DFT results

r²SCAN run on amorphous InGaZnO4 quenched at 3 K/ps, In atom (bonded to 5 O; to 6 O without the defect; 2.17 Å from the defect) at an O vacancy (charge +2; the missing O was bonded to 2 In and 1 Zn; nearest metals In at 2.2 Å, Zn at 2.5 Å, Ga at 2.9 Å, In at 3.4 Å and Zn at 3.5 Å) (remark: not checked against measurements; a learned potential made the glass; without the cell's charged background, about 0.2 eV higher per unit of positive charge; with the core hole its sign may differ) finished: initial-state In 1s core-level binding energy shift relative to the In average in the defect-free film = 0.85 eV, initial-state In 1s core-level shift (CLS) from the same atom's binding energy in the pristine structure = 0.75 eV